When tetragonal Fe5In in P4/mmm is calculated with BLYP, the net magnetic moment is 1.87 μB/atom.

When Hf3Te2 in I4/mmm (+2.25% uniaxial strain along [100], other dimensions held) is calculated with rVV10, the calculated band gap is 0.00 eV.

When tetragonal Ta3Mo5 in P4/mmm is calculated with HSE12s, the calculated band gap is 0.00 eV.

When V4Co5Sb5 in I-4 (+1% biaxial strain in the (100) plane) is calculated with PBEsol, the calculated band gap is 0.61 eV.